Calculated properties

tetragonal Sc<sub>5</sub>Te<sub>4</sub> (space group I4/m, tetragonal), (110) surface; r2SCAN+rVV10; WF 3.22 eV
tetragonal bismuth oxide (space group P-42<sub>1</sub>c, tetragonal), Mn on the Bi site (Mn<sub>Bi</sub>); the study of a defect in HSE06 (with r2SCAN's lattice and size correction); E<sub>C</sub> − E<sub>D</sub> (HSE06) 1.44 eV; acceptor transition level of the defect above the valence band maximum (HSE06) 1.80 eV; deepest defect transition level measured from the nearer of the VBM and CBM (HSE06) 1.32 eV
triclinic Sr<sub>7</sub>NiRh<sub>8</sub>Te<sub>8</sub>O<sub>48</sub> (space group P1, triclinic); DFT-HSE06; heat of formation -1.42 eV per atom
YHf3N4 (space group Cmmm), rich: N; DFT-r2SCAN; surface energy of the easiest face's energetically favored termination at the upper limit of the N chemical potential 1.29 J m-2; electron work function for the energetically most favorable surface orientation and termination in the nitrogen-rich limit 1.85 eV
FeB2 (space group Pnma), (210) surface; RPBE; DFT-RPBE adsorption energy E<sub>ad</sub> of molecularly adsorbed N<sub>2</sub> -0.70 eV
monoclinic Zr<sub>5</sub>NbC<sub>6</sub> (space group C2/m, monoclinic); DFT-r2SCAN; total magnetic moment per atom 0.00 Bohr magnetons per atom
monoclinic Bi<sub>4</sub>Sb<sub>2</sub>S<sub>9</sub> (space group C2/c, monoclinic), (11-1) surface; r2SCAN+rVV10; γ<sub>surf</sub> 0.30 J m-2
monoclinic LiIrCu (space group C2/m, monoclinic), neutral Cu vacancy (V<sub>Cu</sub>), Cu-rich; DFT-r2SCAN; ΔE<sub>f</sub> 0.63 eV
Ag2MgSnTe4 (space group I-42m); DFT-r2SCAN; shear elastic modulus 13 GPa; E 35 GPa
tetragonal Ba<sub>2</sub>NiO<sub>4</sub> (space group I4/mmm, tetragonal); DFT-r2SCAN (remark: the magnetic order is undecided); total magnetic moment per atom 0.11 Bohr magnetons per atom
monoclinic Ba<sub>15</sub>CaCu<sub>8</sub>O<sub>24</sub> (space group C2, monoclinic); DFT-HSE06; atomic volume 16.7 Å³/atom
tetragonal CaMg<sub>8</sub>Hg<sub>15</sub>Cd<sub>8</sub>S<sub>32</sub> (space group I-4, tetragonal); HSEsol; calculated band-gap energy 1.75 eV
BeZnSn2As4 (space group I-4); DFT-r2SCAN; shear elastic modulus 41 GPa; E 101 GPa
trigonal Hf<sub>3</sub>BN<sub>2</sub> (space group P-3m1, trigonal); DFT-r2SCAN; theoretical density 12.80 g cm⁻³; signed distance to the hull of all other phases (positive above) 70 meV atom⁻¹; E<sub>coh</sub> 7.32 eV per atom; DOS(E<sub>F</sub>) 0.19 per eV per atom
tetragonal CaGaAlSe<sub>4</sub> (space group P4/nbm, tetragonal), (100) surface; r2SCAN+rVV10; IP 6.43 eV
triclinic Sr<sub>2</sub>NiTeO<sub>6</sub> (space group P-1, triclinic), neutral O vacancy (V<sub>O</sub>); DFT-r2SCAN; total magnetic moment change ΔM upon vacancy formation 0.00 μB
tetragonal dizirconium silicide (space group I4/mcm, tetragonal), (101) surface; RPBE; RPBE ΔE<sub>ads</sub>(*H) -0.89 eV; RPBE ΔE<sub>ads</sub>(*N) -2.32 eV; RPBE adsorption energy of H relative to that of N 1.432 eV
Nb6OsPd (space group Pm-3), (201) surface; DFT-r2SCAN; γ<sub>surf</sub> 2.68 J m-2
orthorhombic scandium(III) telluride (space group Fddd, orthorhombic); HSE06 with spin-orbit coupling; calculated band-gap energy 0.25 eV
CuAu-ordered InGaP2 (space group P-4m2), Ca on In's site; the study of a defect (r2SCAN, against HSE06's band edges, with one trapped carrier's self-interaction removed); defect formation energy E<sub>f</sub> (E<sub>F</sub> at midgap, most favorable chemical potentials) 1.81 eV
monoclinic Cd<sub>2</sub>Pb<sub>2</sub>SbP<sub>3</sub> (space group C2, monoclinic); r2SCAN+rVV10; shear elastic modulus 23 GPa; E 59 GPa
tetragonal Hf<sub>2</sub>TiO<sub>6</sub> (space group P4<sub>2</sub>/mnm, tetragonal), neutral Hf vacancy (V<sub>Hf</sub>); DFT-r2SCAN; total magnetic moment change ΔM upon vacancy formation 0.00 μB
monoclinic Sr<sub>2</sub>AuP (space group P2<sub>1</sub>/m, monoclinic); r2SCAN+rVV10; atomic volume 27.4 Å³/atom
trigonal Mg<sub>2</sub>Ga<sub>2</sub>SeS<sub>4</sub> (space group P-3m1, trigonal); evGW0; calculated band-gap energy 2.21 eV